Simulation summary

YMg3Rh [P21/m], (011) surface
functional: r²SCAN
work function Φ: 3.4 eV